Calculations on an O atom (bonded to 1 Ga and 2 Zn; 1.96 Å from the defect) at interstitial H (charge +1; as a hydroxyl; nearest metals Zn at 2.5 Å, Ga at 2.5 Å, Zn at 2.5 Å, Ga at 2.7 Å and Zn at 3.0 Å) in low-density amorphous InGaZnO₄ (5.53 g/cm³) with HSE06 on r²SCAN geometries (remark: such values missed their lab check; a learned potential made the glass) yield a C_Q (e²qQ/h) of ¹⁷O of -3.58 MHz. With DFT-r2SCAN, we obtain for an O atom (bonded to 3 In and 1 Ga; 2.87 Å from the defect) at an O vacancy holding two H (charge +2; as one H on metal and a hydroxyl; the missing O was bonded to 2 In, 1 Ga and 1 Zn; nearest metals Zn at 1.9 Å, In at 2.2 Å, Ga at 2.4 Å, In at 2.6 Å and Zn at 3.2 Å) in amorphous indium gallium zinc oxide with an atomic ratio of In:Ga:Zn = 2:1:2 (remark: such values missed their lab check; a learned potential made the glass) a C_Q (e²qQ/h) of ¹⁷O of -1.38 MHz and an electric field gradient asymmetry parameter of 0.32. Calculations on an O atom (bonded to 1 In and 3 Zn; 3.21 Å from the defect) at an O vacancy holding two H (charge 0; as two H on metals; the missing O was bonded to 2 In and 2 Zn; nearest metals Zn at 1.9 Å, Zn at 2.3 Å, In at 2.4 Å, In at 2.6 Å and Zn at 2.7 Å) in amorphous ternary oxide containing indium and zinc in a mole ratio of 1 to 3 with DFT-r2SCAN (remark: such values missed their lab check; a learned potential made the glass; includes a lasting rearrangement of the glass) yield a C_Q (e²qQ/h) of ¹⁷O of -1.75 MHz and an electric field gradient asymmetry parameter of 0.52. Calculations on an O atom (bonded to 2 In, 1 Ga and 1 Zn; 2.77 Å from the defect) at an O vacancy holding one H (charge +1; as H on metal; the missing O was bonded to 2 In and 1 Ga; nearest metals In at 2.0 Å, In at 2.1 Å, Ga at 3.0 Å, In at 3.3 Å and Zn at 3.3 Å) in amorphous In-Ga-Zn oxide (In:Ga:Zn = 1:2:1) with LAK on r²SCAN geometries (remark: such values missed their lab check; a learned potential made the glass) yield a C_Q (e²qQ/h) of ¹⁷O of -2.36 MHz. Calculations on an O atom (bonded to 2 Ga and 1 Zn at 1.84 to 2.05 Å) in amorphous In-Ga-Zn oxide (In:Ga:Zn = 2:1:3) (defect-free, quenched sample 2) with LAK on r²SCAN geometries (remark: such values missed their lab check; a learned potential made the glass) yield a C_Q (e²qQ/h) of ¹⁷O of -4.07 MHz. With LAK on r²SCAN geometries, we obtain for an O atom (bonded to 4 In; 2.51 Å from the defect) at interstitial H (charge +1; as a hydroxyl; nearest metals Zn at 2.3 Å, In at 2.6 Å, In at 2.7 Å, In at 2.9 Å and In at 2.9 Å) in amorphous indium gallium zinc oxide with an atomic ratio of In:Ga:Zn = 2:1:1 (remark: such values missed their lab check; a learned potential made the glass) a C_Q (e²qQ/h) of ¹⁷O of -3.66 MHz. Calculations on an O atom (bonded to 2 In and 1 Ga; 3.27 Å from the defect) at interstitial H (charge +1; as a hydroxyl; nearest metals In at 2.7 Å, In at 2.7 Å, In at 2.9 Å, Ga at 2.9 Å and In at 3.0 Å) in amorphous ternary oxide containing indium and gallium in a mole ratio of 1 to 1 with DFT-r2SCAN (remark: such values missed their lab check; a learned potential made the glass) yield a C_Q (e²qQ/h) of ¹⁷O of 5.44 MHz and an electric field gradient asymmetry parameter of 0.42. With r²SCAN with semicore states, we obtain for an O atom (bonded to 1 Ga and 3 Zn at 1.82 to 2.33 Å) in amorphous ternary oxide containing gallium and zinc in a mole ratio of 1 to 1 (quenched structure 2, no defects) (remark: such values missed their lab check; a learned potential made the glass; the sign means little, as η is near 1) a C_Q (e²qQ/h) of ¹⁷O of 3.42 MHz. Calculations on an O atom (bonded to 2 In, 1 Ga and 1 Zn; 3.12 Å from the defect) at interstitial H (charge -1; as a hydroxyl; nearest metals Ga at 2.3 Å, In at 2.6 Å, In at 2.7 Å, Ga at 2.7 Å and In at 2.9 Å) in amorphous indium gallium zinc oxide with an atomic ratio of In:Ga:Zn = 2:2:1 with LAK on r²SCAN geometries (remark: such values missed their lab check; a learned potential made the glass; the structure isn't a minimum in HSE06; metals trap two of the electrons, and in HSE06 such forms are almost never as stable as charge +1) yield a C_Q (e²qQ/h) of ¹⁷O of -1.29 MHz. Calculations on an O atom (bonded to 2 In and 1 Ga; 3.28 Å from the defect) at an O vacancy (charge +2; the missing O was bonded to 4 In; nearest metals In at 2.4 Å, In at 2.6 Å, In at 2.6 Å, In at 2.7 Å and Ga at 3.8 Å) in amorphous In-Ga-Zn oxide (In:Ga:Zn = 3:2:1) with LAK on r²SCAN geometries (remark: such values missed their lab check; a learned potential made the glass) yield a C_Q (e²qQ/h) of ¹⁷O of 5.11 MHz. With DFT-r2SCAN, we obtain for an O atom (bonded to 3 In and 1 Zn; 3.20 Å from the defect) at an O vacancy holding one H (charge +1; as H on metal; the missing O was bonded to 3 In and 1 Zn; nearest metals Zn at 2.1 Å, In at 2.1 Å, In at 2.6 Å, In at 3.1 Å and In at 3.2 Å) in amorphous ternary oxide containing indium and zinc in a mole ratio of 1 to 2 (remark: such values missed their lab check; a learned potential made the glass) a C_Q (e²qQ/h) of ¹⁷O of -1.52 MHz and an electric field gradient asymmetry parameter of 0.73. With LAK on r²SCAN geometries, we obtain for an O atom (bonded to 3 Ga at 1.87 to 1.90 Å) in non-crystalline Ga₂O₃ (quenched structure 2, no defects) (remark: such values missed their lab check; a learned potential made the glass) a C_Q (e²qQ/h) of ¹⁷O of 5.23 MHz. With LAK on r²SCAN geometries, we obtain for an O atom (bonded to 2 In and 2 Ga; 3.28 Å from the defect) at interstitial H (charge +1; as a hydroxyl; nearest metals Ga at 2.3 Å, Ga at 2.5 Å, In at 2.7 Å, In at 3.1 Å and In at 3.3 Å) in amorphous ternary oxide containing indium and gallium in a mole ratio of 2 to 1 (remark: such values missed their lab check; a learned potential made the glass; includes a lasting rearrangement of the glass) a C_Q (e²qQ/h) of ¹⁷O of 2.69 MHz. Calculations on an O atom (bonded to 3 In; 3.08 Å from the defect) (the lower in coupling of 2 such) at an O vacancy holding one H (charge -1; as H on metal; the missing O was bonded to 3 In; nearest metals In at 2.1 Å, In at 2.4 Å, In at 2.5 Å, In at 3.2 Å and In at 3.6 Å) in amorphous In2O3 with HSE06 on r²SCAN geometries (remark: such values missed their lab check; a learned potential made the glass; it may ionize in a larger cell; metals trap two of the electrons, and in HSE06 such forms are almost never as stable as charge +1; includes a lasting rearrangement of the glass) yield a C_Q (e²qQ/h) of ¹⁷O of 3.75 MHz. With DFT-r2SCAN, we obtain for an O atom (bonded to 2 In, 1 Ga and 1 Zn; 2.62 Å from the defect) at interstitial H (charge -1; as H on metal; nearest metals In at 1.8 Å, Zn at 2.2 Å, Zn at 2.9 Å, Zn at 2.9 Å and Ga at 3.1 Å) in amorphous indium gallium zinc oxide with an atomic ratio of In:Ga:Zn = 1:3:2 (remark: such values missed their lab check; a learned potential made the glass; usually not the lowest form at this charge; includes a lasting rearrangement of the glass) a C_Q (e²qQ/h) of ¹⁷O of 3.10 MHz and an electric field gradient asymmetry parameter of 0.82. Calculations on an O atom (bonded to 3 Ga at 1.86 to 1.93 Å) (the 3rd highest in coupling of 3 such) in amorphous ternary oxide containing gallium and zinc in a mole ratio of 5 to 1 (quenched structure 1, no defects) with HSE06 on r²SCAN geometries (remark: such values missed their lab check; a learned potential made the glass) yield a C_Q (e²qQ/h) of ¹⁷O of 5.03 MHz. Calculations on an O atom (bonded to 2 In and 1 Ga; 2.32 Å from the defect) at an O vacancy (charge +2; the missing O was bonded to 1 In, 2 Ga and 1 Zn; nearest metals Zn at 2.0 Å, In at 2.1 Å, Ga at 2.2 Å, Ga at 2.3 Å and In at 3.7 Å) in amorphous indium gallium zinc oxide with an atomic ratio of In:Ga:Zn = 3:1:2 with DFT-r2SCAN (remark: such values missed their lab check; a learned potential made the glass; includes a lasting rearrangement of the glass) yield a C_Q (e²qQ/h) of ¹⁷O of -4.22 MHz and an electric field gradient asymmetry parameter of 0.61. Calculations on an O atom (bonded to 1 Ga and 3 Zn at 1.92 to 2.28 Å) in amorphous indium gallium zinc oxide with an atomic ratio of In:Ga:Zn = 1:3:6 (quenched structure 2, no defects) with DFT-r2SCAN (remark: such values missed their lab check; a learned potential made the glass; the sign means little, as η is near 1) yield a C_Q (e²qQ/h) of ¹⁷O of 3.63 MHz and an electric field gradient asymmetry parameter of 0.92. Calculations on an O atom (bonded to 2 In and 2 Zn at 1.97 to 2.19 Å) in amorphous indium gallium zinc oxide with an atomic ratio of In:Ga:Zn = 5:1:3 (quenched structure 3, no defects) with r²SCAN with semicore states (remark: such values missed their lab check; a learned potential made the glass) yield a C_Q (e²qQ/h) of ¹⁷O of 1.46 MHz. With DFT-r2SCAN, we obtain for an O atom (bonded to 1 In and 3 Zn at 1.94 to 2.10 Å) in amorphous In-Ga-Zn oxide (In:Ga:Zn = 5:1:6) (defect-free, quenched sample 1) (remark: such values missed their lab check; a learned potential made the glass) a C_Q (e²qQ/h) of ¹⁷O of 1.55 MHz and an electric field gradient asymmetry parameter of 0.50. With HSE06 on r²SCAN geometries, we obtain for an O atom (bonded to 2 In and 2 Zn; 3.10 Å from the defect) at an O vacancy (charge 0; the missing O was bonded to 3 In; nearest metals In at 1.7 Å, In at 1.8 Å, In at 2.2 Å, In at 3.2 Å and Ga at 3.6 Å) in amorphous indium gallium zinc oxide with an atomic ratio of In:Ga:Zn = 3:1:1 (remark: such values missed their lab check; a learned potential made the glass; the sign means little, as η is near 1) a C_Q (e²qQ/h) of ¹⁷O of -3.27 MHz. Calculations on an O atom (bonded to 2 In and 1 Ga; 3.47 Å from the defect) at an O vacancy holding one H (charge +1; as H on metal; the missing O was bonded to 3 In; nearest metals In at 2.1 Å, In at 2.2 Å, In at 2.4 Å, In at 3.1 Å and In at 3.2 Å) in amorphous indium gallium zinc oxide with an atomic ratio of In:Ga:Zn = 4:2:3 with LAK on r²SCAN geometries (remark: such values missed their lab check; a learned potential made the glass) yield a C_Q (e²qQ/h) of ¹⁷O of 4.57 MHz. Calculations on an O atom (bonded to 2 In and 1 Ga; 3.89 Å from the defect) at an O vacancy (charge +2; the missing O was bonded to 2 In and 1 Ga; nearest metals Ga at 2.1 Å, In at 2.4 Å, In at 2.7 Å, Ga at 3.0 Å and Ga at 3.4 Å) in amorphous In-Ga oxide (In:Ga = 1:2) with HSE06 on r²SCAN geometries (remark: such values missed their lab check; a learned potential made the glass) yield a C_Q (e²qQ/h) of ¹⁷O of -5.23 MHz. Calculations on an O atom (bonded to 4 In at 2.14 to 2.34 Å) in amorphous indium gallium zinc oxide with an atomic ratio of In:Ga:Zn = 4:1:1 (quenched structure 4, no defects) with DFT-r2SCAN (remark: such values missed their lab check; a learned potential made the glass) yield a C_Q (e²qQ/h) of ¹⁷O of -2.51 MHz and an electric field gradient asymmetry parameter of 0.81. With HSE06 on r²SCAN geometries, we obtain for an O atom (bonded to 4 In at 2.11 to 2.18 Å) in amorphous In-Zn oxide (In:Zn = 1:1) (defect-free, quenched sample 2) (remark: such values missed their lab check; a learned potential made the glass; the sign means little, as η is near 1) a C_Q (e²qQ/h) of ¹⁷O of -1.40 MHz. Calculations on an O atom (bonded to 2 Ga and 1 Zn; 2.66 Å from the defect) at an O vacancy (charge 0; the missing O was bonded to 1 Ga and 3 Zn; nearest metals Ga at 1.4 Å, Zn at 1.7 Å, Zn at 2.0 Å, Zn at 2.2 Å and In at 2.9 Å) in amorphous In-Ga-Zn oxide (In:Ga:Zn = 1:1:2) with LAK on r²SCAN geometries (remark: such values missed their lab check; a learned potential made the glass) yield a C_Q (e²qQ/h) of ¹⁷O of 5.24 MHz.